First-principles data

Q: What does OFR2 give for intermetallic Co₅Ni₃Pd₂ (space group Amm2)?
A: The density of states N(E) averaged over approximately EF ± 0.2 eV is 1.008 states/eV per atom, the spin polarization ratio near the Fermi energy is -70.80 % and the largest atomic spin magnetic moment is 1.841 Bohr magnetons.

Task: estimate the r2SCAN meta-GGA result for TaNbZn6 (space group P4/mmm).
Answer: density of states N(E) averaged over approximately EF ± 0.2 eV 0.321 states/eV per atom

Q: What does r2SCAN+rVV10 give for LaCoAs (space group I41md) (on the lattice of LaPtAs)?
A: The density of states N(E) averaged over approximately EF ± 0.2 eV is 0.110 states/eV per atom, the spin polarization ratio near the Fermi energy is 15.66 % and the largest atomic spin magnetic moment is 1.565 Bohr magnetons.

Q: What does DFT (PBEsol) give for Pd6Si (space group P4/mmm) (at 2 GPa)?
A: The density of states N(E) averaged over approximately EF ± 0.2 eV is 0.609 states/eV per atom.